Calculated properties

Crystal & Space group & Case & measured & Method & Remark & Result \\
\hline
RhPt3 & Pm-3m, #221 & -1.2% biaxial strain in the (001) plane & - & LAK & - & volume 16 Å³/atom \\
TaWMo2C4 & P3m1, #156 & +2% biaxial strain in the (0001) plane, other dimensions held & - & revTPSS & - & density of states within about 0.2 eV of the Fermi level 0.356 states/eV per atom \\
stannite Cu2CdSnS4 & I-42m, #121 & -1% uniaxial strain along [110] & unstrained Cu2CdSnS4 (tetragonal, I-42m): band gap 1.4 eV & SCAN & - & calculated band gap 0.3 eV \\
Ga7P4As3 & R3m, #160 & - & - & DFT-PBEsol & - & volume 21 Å³/atom \\
BaLa5Te8 & I-4, #82 & - & - & hybrid DFT (HSE06) & - & volume 33 Å³/atom \\
TiAlO3 & R3m, #160 & - & - & RPA@r²SCAN & - & formation energy -2.8 eV/atom \\
La4RuAu3 & Pmm2, #25 & - & - & DFT (r2SCAN) & - & volume 27 Å³/atom \\
TlYbBr3 & Pm-3m, #221 & - & - & DFT-PBEsol & without LO-TO splitting & highest zone-center phonon frequency 183 cm-1 \\
NaSbO3 & Cmcm, #63 & +1% uniaxial strain along [010] & - & DFT (r2SCAN) & doubtful & hole mass (harmonic mean over directions) 1.457 m_e \\
n = 3 Ruddlesden–Popper Sr4Ti3O10 & - & at 9 GPa & - & DFT-PBEsol & - & volume 12 Å³/atom \\
Zr8NiPtGa2 & P422, #89 & - & - & DFT (r2SCAN) & - & density of states within about 0.4 eV of the Fermi level 1.137 states/eV per atom; shear modulus (Hill average) 22.40 GPa; Young's modulus (Hill average) 63.31 GPa; elastic constant C11 174.0 GPa; elastic constant C12 113.2 GPa; elastic constant C13 87.71 GPa \\
Sn3N4 & Pnma, #62 & - & Sn3N4 (γ, spinel, Fd-3m): band gap 1.55 eV & hybrid DFT (HSE06) & - & calculated smallest direct gap 1.498 eV \\
Fe2CoPt & I4/mmm, #139 & - & - & vdW-DF2 & - & formation energy -0.1 eV/atom \\
BaMnO3 & P-3m1 & - & - & DFT-PBEsol & not the ground state & lowest optical phonon at the zone centre (negative if imaginary) -193.7 cm⁻¹ \\
LuPo & Fm-3m, #225 & - & - & DFT-PBEsol & - & formation energy -0.7 eV/atom \\
Ti8Ru3Cu5 & P4mm & - & - & DFT (r2SCAN) & - & density of states within about 0.4 eV of the Fermi level 0.965 states/eV per atom \\
CuIn4 & Im-3m, #229 & - & - & DFT (r2SCAN) & - & formation energy 0.0 eV/atom \\
RhCu7 & Fm-3m, #225 & - & - & PET-MAD-S 1.6 (machine-learned potential) & - & longitudinal speed of sound in a polycrystal 4.929 km/s; transverse speed of sound in a polycrystal 2.531 km/s; elastic Debye temperature 370.0 K \\
TiCuAgF8 & P3m1, #156 & - & - & BEEF-vdW & - & density of states within about 0.4 eV of the Fermi level 0.536 states/eV per atom; spin polarisation near the Fermi level -31.01 %; largest spin moment on one atom 0.386 μB \\
Au3Ga & Immm, #71 & - & - & MACE-MPA-0 (machine-learned potential) & doubtful: it relaxed to a cell whose proportions differ from the given one's by over 8% & formation energy -0.1 eV/atom \\
MnAuCu & I4mm & - & - & PET-OMat-S (machine-learned potential) & - & volume 15 Å³/atom \\
Cd8SeS3Te4 & C2 & - & - & Stillinger-Weber (force field) & - & volume 29 Å³/atom \\
BaMg2AgSi & I4mm, #107 & - & - & DFT-PBEsol & doubtful: the average over energy may be far from the value at the Fermi level itself, and can even change the other way & density of states within about 0.2 eV of the Fermi level 0.439 states/eV per atom \\
CoNi5In2 & I4/mmm & - & - & DFT-PBEsol & - & density of states within about 0.2 eV of the Fermi level 1.093 states/eV per atom; spin polarisation near the Fermi level -68.87 %; shear modulus (Hill average) 72.09 GPa; Young's modulus (Hill average) 190.6 GPa; elastic constant C11 299.7 GPa; elastic constant C12 78.63 GPa \\